DFT results

OFR2 run on Pt2MnSb (space group I4/mmm, tetragonal) finished: mean atomic volume = 16.3 Å3/atom